When a (010) film of TiMo (about 12 Å thick ({110} on the underlying cubic axes), with Al for the outermost Ti) is calculated with PBEsol, the work function is 4.53 eV. We ran r²SCAN on the (100) TiPtSiGe surface (Pmn2$_{1}$, no. 31) (5.5 Å thick layer) and found that its work function is 4.44 eV. When a sheet of WMoTe4 (Pmn21) (2 layers) is calculated with PBE+D3(BJ), the work function is 4.41 eV. We ran PBE on the (11$\bar{2}$0) ordered W$_{0.5}$Mo$_{0.5}$Sb surface (P$\bar{6}$m2, no. 187) (7.1 Å thick layer) and found that its work function is 4.31 eV. When Bi substituting for Te (6-fold site) in a sheet of antimony tritelluride (in-plane strain ε$_{xx}$ = ε$_{yy}$ = -0.5%, 16.7% Bi) is calculated with PW91, the work function is 4.62 eV. We ran PBE on the (110) AgCuAl$_{2}$ surface (P4mm, no. 99) (4.0 Å thick layer) and found that its work function is 4.36 eV. We ran r2SCAN+D3(BJ) on an ultrathin sheet of titanium oxybromide (Pmmn, no. 59) (2-layer stack) and found that its work function is 4.83 eV. We ran RPBE on the (110) zinc-blende gallium bismuthide surface (13.4 Å thick layer) and found that its work function is 3.91 eV. When Si substituting for Sb (next to 6 Se) in a sheet of Sb$_{2}$Se$_{2}$Te (in-plane strain ε$_{xx}$ = ε$_{yy}$ = -1.6%, 7.14% Si) is calculated with LDA (remark: doubtful), the work function is 5.14 eV. When the (110) FePt$_{2}$Ni surface (Pmmm, no. 47) (8.6 Å thick layer) is calculated with PBEsol, the work function is 5.32 eV. We ran r²SCAN on a (110)-oriented slab of gallium antimonide (~9 Å thick, outermost Sb replaced by N) and found that its work function is 4.95 eV. When the (110) LiZn surface (Pm$\bar{3}$m, no. 221) (8.6 Å thick layer) is calculated with PBE+D3, the work function is 3.25 eV.